First-principles data

At the r²SCAN level, Sr4O2TeSe (Amm2) (remark: doubtful: the cell and its end members may not have kept one structure) shows a formation energy referenced to the Cmcm phases of Sr2OTe and Sr2OSe of 8.301 meV/atom.